Simulation summary

With r2SCAN and r2SCAN+rVV10, we obtain for Rb2Ba6Sb5HO in I4/mcm a max. polar LO freq. of 988 cm-1.
Calculations on alpha-gallium(III) fluoride with r²SCAN yield a √⟨u²⟩ per Cartesian component for Ga at 298 K of 0.070 angstrom and a √⟨u²⟩ per Cartesian component for F at 298 K of 0.097 angstrom.
Calculations on Sr2ZnN2 in #139 with HSE06 + SOC yield an intrinsic a-axis conductivity normalised by the relaxation time τ at 900 K of 0.00028 ×10¹⁸ per Ω m s and a c-axis electrical conductivity per relaxation time σ/τ of the undoped material at 900 K of 0.00041 ×10¹⁸ per Ω m s.
Calculations on valence-band holes in Ba2PtH6 in #64 with HSE06 + SOC yield a peak thermoelectric power factor per relaxation time at 300 K of 87 ×10¹⁰ W/(m K² s), a peak thermoelectric power factor per relaxation time at 600 K of 120 ×10¹⁰ W/(m K² s) and a peak thermoelectric power factor per relaxation time at 900 K of 140 ×10¹⁰ W/(m K² s).